Formula, Symmetry, Case, Method, Remark, Surface energy σ [J m-2]
Sr₂IrZn(112̄0) surface, R3m, 15.1 Å film, vdW-DF, doubtful: it includes the strain energy of another functional's geometry, 0.84
PbClBr, Pnma, "(110) surface, 3.9 Å film", BLYP, doubtful: it includes the strain energy of another functional's geometry, -0.01
SrAu₃Sn₃(010) surface, Pmmn, 11.2 Å film, SevenNet-0 (machine-learned potential), -, 0.49
SrScSn(100) surface, P4/nmm, 11.9 Å film, hybrid DFT (HSE06), doubtful: it includes the strain energy of another functional's geometry, 0.88
UCuPO(100) surface, P4/nmm, 3.7 Å film, PBEsol+SOC, "doubtful: the cells may be in different spin or electronic states, so their differences needn't come from the stated change", 1.41
BaAgBiS₃(010) surface, P2₁/m, 8.2 Å film, hybrid DFT (HSE06), -, 0.39
ZnIn₂GeN₄(100) surface, I4̄2m, 11.9 Å film, DFT (r2SCAN), -, 2.54
La₆CN₂(110) surface, P1̄, 9.2 Å film, DFT-PBEsol, -, 0.81
barium sulfate (BaSO₄), Pnma, "(001) surface, 3.6 Å film", HSE12, doubtful: it includes the strain energy of another functional's geometry, 0.37
RbMgCrF₆(112̄0) surface, P312, 5.2 Å film, DFT-PBEsol, -, 0.62
CdHg₄Se₄Te(100) surface, I4̄m2, 6.6 Å film, PET-OMat-S (machine-learned potential), -, 0.16
rutile-type PdF2, P42/mnm, "(001) surface, 3.5 Å film", SevenNet-l3i5 (machine-learned potential), -, 0.39
Sr₂HgAsSb(110) surface, Cmc2₁, 8.8 Å film, DFT (r2SCAN), -, 0.73
Al2SiS, I-42d, "(110) surface, 3.9 Å film", PET-OMat-S (machine-learned potential), -, 0.56
Cd₃ZnS₃Se(010) surface, Cm, 8.1 Å film, r2SCAN+D3(BJ), doubtful: it includes the strain energy of another functional's geometry, 0.48
Nb5VW4, P4/mmm, "(101) surface, 9.4 Å film", DFT (r2SCAN), -, 3.28
Ti2TaNbN4, I4/mmm, "(100) surface, 4.3 Å film", DFT (r2SCAN), -, 1.34
NiCu₅Al₄(010) surface, Cm, 8.1 Å film, hybrid DFT (HSE06), doubtful: it includes the strain energy of another functional's geometry, 1.43
HfZr5Ru4, P4/mmm, "(110) surface, 9.1 Å film", r2SCAN+SOC, doubtful: it includes the strain energy of another functional's geometry, 2.02
TmAu₂(001) surface, I4/mmm, 9.0 Å film, PBEsol+SOC, -, 1.26
α-VIr(100) surface, Cmmm, 5.8 Å film, hybrid DFT (HSE06), doubtful: it includes the strain energy of another functional's geometry, 3.47
LaScAgGa(110) surface, F4̄3m, 10.1 Å film, DFT (r2SCAN), -, 0.97
HfNbCS(112̄0) surface, P6̄m2, 8.3 Å film, HISS, doubtful: it includes the strain energy of another functional's geometry, 2.39
Ag₃Zn₄Al₄(100) surface, P1̄, 4.7 Å film, r2SCAN+SOC, doubtful: it includes the strain energy of another functional's geometry, 0.96